{"formula": "FeAg₂ZnO₄", "sg": "P2/m", "case": "all spins aligned parallel", "xc": "AM05", "magnetic moment [μB per atom]": 0.25}